r2SCAN+U run on CuFe2O4 (P4122) finished: distance between the nearest iron and oxygen atoms = 1.86 Å, distance between the nearest copper and oxygen atoms = 1.98 Å
DFT (r2SCAN) run on Au3BaSi (No. 160) finished: R(450 nm) = 35 %, R(550 nm) = 42 %, R(633 nm) = 56 %, R(650 nm) = 58 %
DFT (r2SCAN) run on Ac3Ga5SnO14 (P321) finished: effective mass of holes in the a–b plane = 3.2 m0, c-axis hole effective mass = 8.1 m0
hybrid DFT (HSE06) run on ClCs6Ho21S34 (No. 12) (remark: 4f levels left out) finished: calculated minimum direct energy gap = 2.76 eV
DFT (r2SCAN) run on FeMgPt2 (No. 123) finished: DOS(E_F) (with SOC) = 0.25 per eV per atom, E_coh (SOC) = 4.72 eV per atom
hybrid DFT (HSE06) run on At2GeH2 (No. 12) finished: calculated minimum direct energy gap = 2.55 eV, calculated band gap in the presence of spin-orbit coupling = 1.51 eV, calculated smallest direct gap including spin–orbit coupling (SOC) = 1.81 eV
r2SCAN+rVV10 run on Mg2PuSb2 (No. 164) finished: magnitude of m_s(Pu) with SOC = 5.22 Bohr magnetons, net μ_spin (SOC) = 5.83 μB per formula unit
DFT (r2SCAN) run on YMg6Hf (Cmmm) finished: main component V_zz of the EFG tensor at Y = -6.87 ×10²¹ V/m², electric field gradient asymmetry η at the yttrium nucleus = 0.33, main component V_zz of the EFG tensor at Hf = -20.5 ×10²¹ V/m², electric field gradient asymmetry η at the hafnium nucleus = 0.22, modulus of the hafnium nuclear quadrupole coupling e²Qq/h = 1670 MHz, highest-frequency Hf NQR line = 356 MHz
DFT (r2SCAN) run on ScZr4 (No. 74) finished: real part of the dielectric function at 633 nm = 0.74, ε″(633 nm) = 22
r2SCAN+rVV10 shifted to the HSE06 gap run on Ge3O9Sb2 (No. 176) finished: refractive index perpendicular to the c axis at 589 nm = 1.92, refractive index for 589 nm light polarised parallel to the c-axis = 1.86
DFT (r2SCAN) run on Ag7In2Ga2 (C2/m) finished: 4d-projected electron count per Ag site in the occupied bands = 9.8, band center ε_4d − E_F of occupied Ag states = -5.01 eV, 5s-projected electron count per In site in the occupied bands = 1.3, band center ε_5s − E_F of occupied In states = -5.29 eV, 5p-projected electron count per In site in the occupied bands = 2.1, band center ε_5p − E_F of occupied In states = -3.46 eV
r2SCAN+U run on Cr3CsF9 (No. 191) finished: absorption cross section per particle volume (C_abs/V) for a small sphere immersed in water, 400 to 700 nm = 0.96 μm²/μm³, absorption cross section per particle volume (C_abs/V) for a small sphere immersed in water, 700 to 1350 nm = 22 μm²/μm³
r2SCAN with spin–orbit coupling run on C12H12Cu2N8 (P21/c) finished: valence-band spin splitting = 0.00 meV, spin-splitting parameter α of the valence band = 0.00 eV Å, CB spin splitting = 0.00 meV, spin-splitting strength α in the conduction band = 0.00 eV Å
r2SCAN+rVV10 shifted to the HSE06 gap run on Bi2Po2S (R-3m) finished: refractive index perpendicular to the c axis at 589 nm = 6.27, refractive index for 589 nm light polarised parallel to the c-axis = 6.06
hybrid DFT (HSE06) run on CH8BeF4LiNO (No. 14) finished: calculated band gap E_g = 8.0 eV
DFT (r2SCAN) run on Fe2MnSi (No. 225) finished: D(E_F) = 0.58 per eV per atom